First-principles data

C4 Si3 Ti1 (#6), at 3 GPa
functional: GGA-PBEsol
average volume per atom: 10.7 Å³/atom

ordered Nb0.75Ta0.25O2 (#21), -2% biaxial strain in the (100) plane
functional: r²SCAN
average volume per atom: 11.7 Å³/atom

ordered Sc0.5Al0.5N (#160)
functional: PET-OMat-S (machine-learned potential)
average volume per atom: 12.7 Å³/atom

zinc-blende GeC (F-43m), +3% biaxial strain in the (001) plane
functional: GGA-PBEsol
average volume per atom: 12.3 Å³/atom